Simulation summary

We ran MS2 on Zn<sub>2</sub>LuSrSi<sub>2</sub> (space group No. 164) (lattice fixed to that of SrLaZn<sub>2</sub>Si<sub>2</sub>) and found that its average DOS within approximately ±0.2 eV of the Fermi level is 0.455 states/eV per atom.

We ran HSEsol on GaMg<sub>3</sub>La<sub>4</sub> (space group No. 166) (uniaxially strained by +1.5% along [1-100]) and found that its average DOS within approximately ±0.2 eV of the Fermi level is 0.865 states/eV per atom, its strain energy per atom is 1.294 meV per atom and its uniaxial stress (tension positive) is 0.923 GPa.

We ran vdW-DF2 on Hf3SSe4Te (space group P3m1) (-0.5% uniaxial strain along [11-20]) and found that its average DOS within approximately ±0.2 eV of the Fermi level is 0.183 states/eV per atom.

When ZrHf<sub>2</sub>N (space group No. 65) is calculated with hybrid DFT (HSE06), the average DOS within approximately ±0.2 eV of the Fermi level is 0.312 states/eV per atom and the average electron speed at the Fermi level is 5.145 10⁵ m/s.